{"formula": "triclinic Mo4O7(0 1 0) slab", "sg": "P-1", "xc": "RPBE", "adsorption energy of H by RPBE [eV]": -0.50}
{"formula": "tetragonal MoMn2FeSn8(1 1 0) slab", "sg": "P422", "xc": "RPBE", "adsorption energy of H by RPBE [eV]": -0.38}
{"formula": "tetragonal Ir4Ge5(1 1 2) slab", "sg": "P-4c2", "xc": "RPBE", "adsorption energy of H by RPBE [eV]": -0.41, "adsorption energy of OH by RPBE [eV]": -0.10, "adsorption energy of H less that of OH by RPBE [eV]": -0.31}
{"formula": "monoclinic NaZr4C2O4(0 0 1) slab", "sg": "P2/m", "case": "slab: large", "xc": "RPBE", "adsorption energy of H by RPBE [eV]": 0.77}